Within HSE06, a Ga–Si defect pair (GaGe–SiGe) in rutile germanium(IV) oxide (charge +1, spin 1, about Cs symmetry, nucleus: O with 2 Ge at 1.98 to 2.01 Å and 1 Ga at 2.10 Å, with the most spin) is found to have a smallest-magnitude principal value of the ¹⁷O hyperfine tensor of 35.9 MHz, a ¹⁷O principal hyperfine coupling constant (middle by magnitude) of 36.6 MHz, a largest-magnitude principal value of the ¹⁷O hyperfine tensor of -156 MHz and a core-polarisation term of the isotropic ¹⁷O HFCC of 55.1 MHz.
Within r2SCAN + Landauer transport, Mg at the Σ3(111)[1-10] symmetric tilt CTB of fcc Cu (substituting for Cu, 3.01 solute atoms per nm²) (remark: this method missed its lab check on pure metals' clean boundaries; the solute hardly binds there; the solute's site lies off the boundary plane; may not be converged) is found to have a segregation-induced change in GB specific resistance of 0.017 fΩ m², a RA product of 0.0421 fΩ m², a mean probability of electron backscattering at the interface of 4.49 % and an area-normalised Landauer conductance, G/A of 1.066 ×10¹⁵ S/m².
rocksalt-structured GaN with 4.17% of its cation sites taken by Sr and 4.17% by Sn (stress-free, one quasi-random Ga44Sr2Sn2N48 cell) was studied in HSE06 on r2SCAN+rVV10 geometries (remark: this method missed its lab check), where its computed band gap Eg (counting any defect levels) equals 1.60 eV.
An O–Si defect pair (ON–SiB) in hexagonal boron nitride (at the measured lattice, charge -2, C1 symmetry) was studied in RPBE, where its defect bond length d_O-B (shortest) equals 1.363 Å.